Calculated properties

With v2-sregTM, we obtain for Mo3Si4 [I4/mmm] a density of states within about 0.4 eV of the Fermi level of 0.262 states/eV per atom.

Calculations on orthorhombic LaBiO$_{3}$(100) [Pnma] (9.7 Å film) with BEEF-vdW (remark: doubtful: it includes the strain energy of another functional's geometry) yield a surface energy of 0.73 J/m².

With hybrid DFT (HSE06), we obtain for monoclinic Ca$_{4}$Sn$_{2}$S$_{3}$O$_{5}$ [Pm] a formation energy of -2.04 eV per atom.

Calculations on chalcopyrite CuGaTe$_{2}$ with M06-HF yield a median energy of the optical transitions of 10.23 eV.

Calculations on Er at the In position in cubic InN (1 of 16 replaced) with MS-PBEl (remark: doubtful: it includes the strain energy of another functional's geometry) yield a substitution energy of -2.51 eV.

With DFT (r2SCAN), we obtain for monoclinic Sr$_{4}$Mg$_{3}$Zn$_{2}$ [C2/m] a shortest distance between two atoms of 2.875 Å.

Calculations on hexagonal Zr$_{2}$Ta$_{3}$Ir(10$\bar{1}$0) [P6$_{3}$/mmc] (9.5 Å film) with DFT (r2SCAN) yield a density of states within about 0.2 eV of the Fermi level of 1.090 states/eV per atom.

Calculations on a neutral missing Te atom (VTe) (site 3 of 3) in tetragonal La$_{2}$SbTe$_{3}$ [P4/nmm] (24-atom cell) with SG4 (remark: doubtful) yield a density of states within about 0.4 eV of the Fermi level of 0.285 states/eV per atom.

Calculations on monoclinic Ga$_{5}$AlNP$_{5}$ [Pm] with TASK yield a calculated widest gap near the Fermi level of 1.098 eV and a calculated gap between filled and empty levels of 1.098 eV.

With DFT-LDA, we obtain for trigonal SrAg$_{2}$S$_{2}$(0001) [P$\bar{3}$m1] (13.8 Å film) an ionization potential of 4.95 eV.

With PET-OMat-S (machine-learned potential), we obtain for monoclinic La$_{3}$Au$_{4}$Sn$_{2}$ [C2/m] a shear modulus (Hill average) of 26.57 GPa, a Young's modulus (Hill average) of 70.92 GPa, a Poisson's ratio (Hill average) of 0.335, a longitudinal speed of sound in a polycrystal of 3.216 km/s, a transverse speed of sound in a polycrystal of 1.603 km/s and an elastic Debye temperature of 181.4 K.

Calculations on tetragonal Y$_{2}$RhAl$_{4}$Ge$_{2}$(100) [I4/mmm] (6.2 Å film) with WC yield a work function of 3.83 eV.

Calculations on tetragonal LiAlH$_{4}$ [I4$_{1}$/a] with hybrid DFT (HSE06) yield a calculated band gap of 5.04 eV.

Calculations on a neutral missing Mg atom (VMg) (next to 3 Se and 1 Te) in trigonal MgCd$_{3}$Se$_{2}$Te$_{2}$ [P3m1] (48-atom cell, from the pure elements) with optPBE-vdW (remark: doubtful: it includes the strain energy of another functional's geometry) yield a formation energy of 4.22 eV.

Calculations on FePtMn2Ni4 [Amm2] with PET-OMat-S (machine-learned potential) yield a formation energy of -0.12 eV per atom.

With PET-OMat-S (machine-learned potential), we obtain for monoclinic Ta$_{3}$TiC$_{3}$Si [Cm] a bulk modulus of 171 GPa.

With DFT (PBEsol), we obtain for rhombohedral MgSnP [R$\bar{3}$m] (remark: without LO-TO splitting) a highest zone-center phonon frequency of 350 cm⁻¹.

Calculations on tetragonal MgLa$_{2}$P$_{2}$(101) [P4/mbm] (10.6 Å film) with optB86b-vdW (remark: doubtful: it includes the strain energy of another functional's geometry) yield a surface energy of 1.56 J/m².

With HSE12s, we obtain for monoclinic CaAg$_{3}$Ga$_{3}$(010) [P2$_{1}$/m] (4.4 Å film) a calculated band gap of 0.00 eV.

With hybrid DFT (HSE06), we obtain for a (001) film of Ni2PtF8 (about 8 Å thick (on the ordered crystal's own axes), with Cl for the outermost F) a calculated band gap of 3.29 eV.

With DFT (r2SCAN), we obtain for a (11$\bar{2}$0)-oriented slab of Mn$_{2}$ZnC (about 8 Å thick (on the ordered crystal's own axes), with Fe for the outermost Mn) (remark: doubtful) a work function of 4.39 eV.

With DFT (r2SCAN), we obtain for V substituting for Ti in TiNbSi2As2 [P4mm] (1 in 4) a lattice constant a of 3.473 Å, a lattice constant c of 7.834 Å, a mean distance from the doped site to its 9 nearest neighbours of 2.620 Å and a change in volume per atom of -1.111 %.

Calculations on a neutral Y-on-Li antisite (YLi) (site 2 of 2) in monoclinic Li$_{2}$YScSe$_{4}$ [P2/m] (32-atom cell) with SCAN+rVV10 yield a calculated widest gap near the Fermi level of 1.411 eV and a calculated gap between filled and empty levels of 0.000 eV.

Calculations on a neutral Zr interstitial in Zr4InN [P2/m] (24-atom cell, from the pure elements) with PET-MAD-S 1.6 (machine-learned potential) yield a formation energy of 4.72 eV.